Simulation summary

zinc-blende GaAs, substitutional lead impurity at the gallium site (PbGa), growth conditions chosen to minimise the dopant's formation energy, chemical potentials of -0.18 eV (Pb) and -0.9 eV (Ga) referenced to the elements; r²SCAN with HSE06 band edges (remark: not checked against measurements); defect formation energy ΔHD,q (q = +1, EF = EV): 0.29 eV; defect formation energy ΔHD,q (q = 0, EF = EV): 1.50 eV; defect formation energy ΔHD,q (q = -1, EF = EV): 3.04 eV; formation energy for EF in the middle of the band gap: 0.97 eV
amorphous SiO2 with 4.1 OH per 100 Å² of surface, reaction [C5H9O2]* + Mo(CO)6 → [C5H9O2]Mo(CO)5* + CO at a full inhibitor layer of pivalic acid (bound by tBuCOOH + OH* → C5H9O2* + H2O; 2.8 per nm²), less one molecule per cell,, 10 Pa gas pressure, 1.45 nm² cell; transition-state theory on rev-vdW-DF2//r²SCAN+rVV10 (remark: not checked against measurements; an unconfirmed saddle; one patch of a glass that a learned potential made; the separated products may be too high; the slab has a lower form; with estimated vibrations); log10 of the net rate per site in s⁻¹ at 150 °C, ignoring competing reactions: -9.8; log10 of the net rate per site in s⁻¹ at 250 °C, ignoring competing reactions: -7.9; log10 of the net rate per site in s⁻¹ at 350 °C, ignoring competing reactions: -6.6
a Si dangling bond (backed by three C) near the interface of SiO2 on 4H-SiC(1-100), 0.3 Å into the 4H-SiC from interface 1; hybrid DFT (HSE06) (remark: one site in one model; this method failed its lab check); effective Hubbard correlation energy U of the defect at charge 0: 1.38 eV
an extra Al atom in amorphous Ta2O5, charge +3, mean over cells; DD-PBE0 on r²SCAN geometries (remark: not checked against measurements; a learned potential made the glass; a lower path may be missing); barrier for 10 Å migration out of its deepest site: 2.77 eV
Ta at the [1-210](10-13) STGB in hcp Ru (tilt axis [1-210], boundary plane (10-13)), one Ru atom replaced by solute per 0.67 nm² of GB, 2.3 Å from the boundary plane; DFT (r2SCAN) (remark: this method missed its lab check); impurity segregation energy with respect to the substitutional position in bulk Ru (negative = attractive): -0.14 eV
amorphous InGaZnO4 with 6.9 OH per nm², O atom (in C6H17N2OZr; bonded to H and Zr, and to Zn of the surface; accepting an H bond from O, donating an H bond to O) of the adsorbed product of the step O-Zr(NEtMe)3* + H2O → O-Zr(NEtMe)2(OH)* + HNEtMe (earlier: Zr(NEtMe)4 binds at O-H and loses NEtMe as HNEtMe), coverage 0.86 per nm²; HSE06 ΔSCF on r²SCAN+rVV10 geometries (remark: its lab check passed, but had no case like this; one small patch, and a learned potential made the glass; the surface is metastable, as it has a lower form; the product may have lower forms); oxygen 1s ionisation energy referred to the adsorbate-free surface's vacuum level after calibration against a single measured line: 535.85 eV; O 1s binding energy shift relative to the substrate peak: 1.31 eV
gas-phase dissociation InMe(tBu) → In(tBu) + CH3; CCSD(T)//ωB97X-D3(BJ) (remark: not checked against measurements); bond strength (BDE, 0 K): 1.13 eV
Si-N bond breaking by H2O (H2SO4-assisted, aqueous, Si3N4 cluster model SiF3-NHSiH3), extra explicit H2O: 3, etchant: 1 mol/L, preassociated, mechanism: associative; LC-ωPBE-D3(BJ)/SMD//B3LYP-D4 (remark: this method missed its lab check; rough, as its top isn't a saddle; ωB97M-V's Si-N barriers are far below those from measured etch rates); Gibbs free energy of activation ΔG‡ at 25 °C for the greatest climb from the reactants or any previously reached minimum: 52.9 kJ/mol; log10 k (Eyring, per bond, k in s⁻¹, 25 °C, 1 M preassociated etchant): 3.5
amorphous In-Ga-Zn oxide (In:Ga:Zn = 10:1:1), In atom (bonded to 6 O; 3.44 Å from the defect) at interstitial H (charge -1; as a hydroxyl; nearest metals In at 2.6 Å, Ga at 2.7 Å, In at 2.7 Å, In at 3.1 Å and Zn at 3.2 Å); HSE06 on r²SCAN geometries (remark: such values missed their lab check, which had only other elements; a learned potential made the glass; metals trap two of the electrons, and in HSE06 such forms are almost never as stable as charge +1; includes a lasting rearrangement of the glass); quadrupole coupling constant C_Q of ¹¹⁵In: 169 MHz
homogeneous gas reaction in which PtCl2(CO)2 and BH3 swap ligands to yield PtHCl(CO)2 and BH2Cl; PBE0-D3(BJ)//ωB97X-D3(BJ) (remark: not checked against measurements); ΔH_rxn at 298 K: -77.6 kJ/mol
gaseous AlH2(AsH3)⁺, singlet, cation of: (arsine)dihydridoaluminium; ωB97X-D3(BJ); stockholder (Hirshfeld) charge on Al: 0.67 e; Hirshfeld partial charge of each terminal H ligand at the Al center: -0.10 e; Hirshfeld charge on the arsine ligand: 0.53 e
CoH(PF3)4 adsorbed on Co/Si-terminated CoSi(100) precovered with 12.8 Si per nm², 1.56 nm² cell; rev-vdW-DF2 (remark: this method missed its lab check on clean surfaces); Ead (negative = bound): -0.69 eV; shift in adsorption energy vs. the clean surface (positive if weaker): 0.03 eV
Cu(111) with adsorbed CHCHCO; RPBE//rev-vdW-DF2 (remark: the same calculation in rev-vdW-DF2 missed its lab check); ΔE_form with CH4, H2O and H2 gases as the energy reference: 6.32 eV
CH2NH/ε-TaN(10-11) (N-terminated surface); detailed balance with unit sticking on r²SCAN+rVV10//rev-vdW-DF2 (remark: the same calculation in rev-vdW-DF2 missed its lab check on binding energies); lg(k_des/s⁻¹) at T = 200 °C: -20.4; lg(k_des/s⁻¹) at T = 300 °C: -13.8; lg(k_des/s⁻¹) at T = 400 °C: -9.1
BO* → B* + O* on Ru/Si-terminated CsCl-type RuSi(110); r²SCAN+rVV10//rev-vdW-DF2 (remark: not checked against measurements); surface reaction energy ΔE, each adsorbate in its own cell: 1.15 eV
the Wulff shape of non-polar orthorhombic (Pbcn) ZrO2, bare, built from the faces (001), (010), (100), (101), (110), (111); r²SCAN+rVV10 (remark: not checked against measurements; the Pbcn crystal isn't quite a minimum); area share of the (110) faces: 19 %; area share of the (111) faces: 69 %; area share of the (010) faces: 0.0 %; area share of the (100) faces: 1 %; area share of the (001) faces: 5 %; area share of the (101) faces: 7 %
amorphous In-Ga-Zn-O (In:Ga:Zn = 3:2:1), In atom (bonded to 5 O; 3.53 Å from the defect) at an O vacancy (charge +2; the missing O was bonded to 2 In, 1 Ga and 1 Zn; nearest metals Zn at 2.5 Å, In at 2.8 Å, Ga at 2.8 Å, In at 3.3 Å and In at 3.5 Å); DFT (r2SCAN) (remark: such values missed their lab check, which had only other elements; a learned potential made the glass; includes a lasting rearrangement of the glass; the sign means little, as η is near 1); quadrupole coupling constant C_Q of ¹¹⁵In: 159 MHz; asymmetry parameter η of the electric field gradient tensor: 0.99
gaseous Sn(NH2)2(NMe2)2; PBE0-D3(BJ); dipole moment μ: 0.17 D; HOMO level: -5.91 eV; calculated ΔE_HOMO-LUMO: 5.27 eV; zero-point vibrational correction: 562.2 kJ/mol; S°(298 K): 507 J/(mol K); strongest IR band position (harmonic): 2952 cm⁻¹
second activated complex formed as HCl splits the gallium–arsenic bond of GaCl2(H2O)-AsH2 (a cluster mimicking GaAs) in aqueous solution, 3 further explicit waters, etchant at 1 mol/L, its parts already together, a path on which the metal first binds the new group; at this point: H transfer; B3LYP-D4/C-PCM; Ga–As(leaving group) distance: 2.438 Å; imaginary frequency magnitude: 820 cm⁻¹
dissociation step *Al(CH3)Cl → *AlCl + *CH3 on the (110) facet of W; rev-vdW-DF2 (remark: this method missed its lab check; a bond is so stretched that an adsorbate may be little more than its pieces; the barrier may be far too high, as the path may not begin at the reactant's lowest pose); reaction barrier measured from the adsorbed reactant: 0.61 eV
the reaction SiHBr3* → SiBr3* + H* on Si-terminated TaSi2(10-12); harmonic transition-state theory on RPBE//rev-vdW-DF2 (remark: the saddle is mainly another motion than the bond's breaking; the reactant is unbound in this method, so this means little); log₁₀ of the forward rate constant kf (s⁻¹) at 200 °C: 10.6; log₁₀ of the forward rate constant kf (s⁻¹) at 300 °C: 10.9; log₁₀ of the forward rate constant kf (s⁻¹) at 400 °C: 11.1
otherwise H-terminated Si(001)-(2×1), reaction Si2H6(g) → SiH3* + SiH3* (dissociative adsorption) at neighbouring atoms of two dimers in one row (bare Si and bare Si), 2.36 nm² supercell; transition-state theory on r²SCAN+rVV10 (remark: this method missed its lab check on barriers); log k (base 10, s⁻¹) referenced to the adsorbed state, T = 800 °C: 10.3; log k (base 10, s⁻¹) referenced to the adsorbed state, T = 1000 °C: 10.5
gas-phase reaction TiCl4(py) → TiCl4 + pyridine, py: pyridine; a collision-limit estimate on CCSD(T)//PBE0-D3(BJ) (remark: not checked against measurements); upper bound on log10(k∞/s⁻¹) at 200 °C: 10.6; upper bound on log10(k∞/s⁻¹) at 300 °C: 11.9; upper bound on log10(k∞/s⁻¹) at 400 °C: 12.8
the gas-phase dissociative ionization e⁻ + SbO(OH) → SbO + OH⁺ + 2 e⁻; ωB97M-V//ωB97X-D3(BJ) (remark: not checked against measurements); thermochemical threshold at 0 K: 16.64 eV
amorphous Ga2O3, O atom (bonded to 3 Ga; 3.93 Å from the defect) at interstitial H (charge -1; as a hydroxyl; nearest metals Ga at 2.4 Å, Ga at 2.4 Å, Ga at 2.8 Å, Ga at 3.0 Å and Ga at 3.3 Å); HSE06 on r²SCAN geometries (remark: such values missed their lab check; a learned potential made the glass; metals trap two of the electrons, and in HSE06 such forms are almost never as stable as charge +1; includes a lasting rearrangement of the glass); ¹⁷O C_Q: 6.84 MHz
amorphous In-Ga-Zn-O (In:Ga:Zn = 1:4:1), Ga atom (with a share of the trapped electrons; neighbours O at 1.86, 1.88 and 1.90 Å; nearest metal Ga at 2.52 Å; 1.61 Å from the defect) at an O vacancy (charge 0; the missing O was bonded to 3 Ga; nearest metals Ga at 1.6 Å, Ga at 1.7 Å, Ga at 2.4 Å, Ga at 2.8 Å and Ga at 3.2 Å); r²SCAN ΔSCF (remark: not checked against measurements; a learned potential made the glass); ΔEB(Ga 2p) with respect to the pristine-film Ga average: -0.13 eV
ReBe2 in No. 194, after r2SCAN structural relaxation; PBEsol + Boltzmann transport with a constant mean free path (remark: not checked against measurements); orbital MR (B ⊥ I, Bλ = 100 T nm, three-axis average): 1.2 %; orbital MR (B ⊥ I, Bλ = 1000 T nm, three-axis average): 38 %; three-axis-averaged longitudinal orbital magnetoresistance at Bλ = 100 T·nm: 0.60 %; three-axis-averaged longitudinal orbital magnetoresistance at Bλ = 1000 T·nm: 14 %
amorphous Ga-Zn oxide (Ga:Zn = 5:1), Ga atom (neighbours O at 1.83, 1.87, 1.90 and 1.91 Å; nearest metal Ga at 2.91 Å; 1.85 Å from the defect) at an O vacancy (charge +1; the missing O was bonded to 3 Ga; nearest metals Ga at 1.7 Å, Ga at 1.9 Å, Ga at 2.1 Å, Ga at 2.8 Å and Zn at 3.1 Å); LAK on r²SCAN geometries (remark: a learned potential made the glass; this form is never the stable one in HSE06); local s spin magnetization inside the PAW sphere: 0.010 electrons; p-orbital spin population in the atom's PAW sphere: 0.017 electrons; nd↑ − nd↓ in the atom's PAW sphere: 0.013 electrons
RhSi in Pnma, (102) surface, outer planes as cut: Rh/Si/RhSi/Si at depths of 0.0/0.1/0.5/0.8 Å, axes: 5.6 × 3.1 × 6.4 Å; optB88-vdW//rev-vdW-DF2 (remark: not checked against measurements); E_surf: 2.38 J m⁻²
MoN in Pnma, Ti migration by the vacancy mechanism, on Mo's site, paired with a vacancy of Mo, axes b < c < a, rich limits set by the pure elements or spontaneous vacancies, ignoring other compounds; PBEsol on r²SCAN geometries (remark: the same calculation in r2SCAN missed its lab check; the perfect host can distort, which makes this less sure; diffusion in real samples may be far faster); Mo-rich activation energy for diffusion via equilibrium vacancies: 4.09 eV; N-rich activation energy for diffusion via equilibrium vacancies: 3.02 eV
pristine GaN(10-10) surface with −3.0% strain applied in the surface plane, reaction Ga(CH3)3(g) → Ga(CH3)2* + CH3* (dissociative adsorption; Ga(CH3)2 goes to the N atom and CH3 to the Ga atom) at two bonded surface atoms (bare Ga and bare N), 1.24 nm² supercell; r²SCAN+rVV10; Ga-N bond length of the newly formed bond in the product: 1.90 Å; C-Ga bond length of the newly formed bond in the product: 1.97 Å
the reaction Mo(CH3C(CH2)(CH3)N)((CH3)3CN)* → Mo((CH3)3CN)* + CH3C(CH2)(CH3)N* on Mo(110); r²SCAN+rVV10//rev-vdW-DF2 (remark: this method puts whole depositions too far uphill; a ligand is bound by another atom than usual; a bond is so stretched that an adsorbate may be little more than its pieces); surface reaction energy ΔE, each adsorbate in its own cell: 0.14 eV